First-principles data

r²SCAN+rVV10 run on monoclinic (P21/c) HfO2 with Si on 6.25% of the cation sites, with the dopants filling adjacent cation planes in turn, normal to the polar phase's c axis, stress-free, Hf30Si2O64 cell finished: mean Born effective charge of Si = 4.25 e, mean Born effective charge of Hf = 5.10 e, mean Born effective charge of O = -2.52 e